Computed values

With r²SCAN, we obtain for S_O in La3AlO (lanthanum aluminum oxide) in Pm-3m (substituted fraction x = 1/8) (remark: doubtful) a ΔE_sub of 3.22 eV.

Calculations on Hf_Nb in ordered Ta0.75Nb0.25Mo in P4/mmm (substituted fraction x = 1/4) with TM (remark: doubtful: it includes the strain energy of another functional's geometry) yield a ΔE_sub of 0.32 eV.

Calculations on Bi_Sb in CeSb (cerium antimonide) in Fm-3m (substituted fraction x = 1/16) with rMS-RPBEl (remark: doubtful: it includes the strain energy of another functional's geometry) yield a ΔE_sub of 0.77 eV.

With PET-OMAD-S (machine-learned potential), we obtain for Ti_Hf (site 1 of 2) in Hf2InTe4 (hafnium indium telluride) in P2/m (substituted fraction x = 1/8) a ΔE_sub of 0.33 eV.

Calculations on In_Ga in Ca5GaGe2 (calcium gallium germanide) in I4/mcm (substituted fraction x = 1/4) with GGA-PBEsol yield a ΔE_sub of -0.22 eV.

With HSE06, we obtain for P_O in La2O (lanthanum oxide) in P4/mmm (substituted fraction x = 1/8) a ΔE_sub of 2.97 eV.

Calculations on Al_Ge in ordered Ge0.2Si0.8 in I41/amd (substituted fraction x = 1/10) with r²SCAN yield a ΔE_sub of 0.98 eV.

Calculations on Y_Ba (10-fold site) in Ba3AlO5 (barium aluminum oxide) in I4/mcm (substituted fraction x = 1/24) with GGA-PBEsol yield a ΔE_sub of -2.50 eV.